Calculated properties

crystal	space group	case	functional	remark	surface energy per unit area [J/m2]
Al2TeS2	#109	(110) slab	r2SCAN+rVV10	-	0.69
Lu3Al5O12 garnet	-	(100) slab	r²SCAN	may be polar	2.60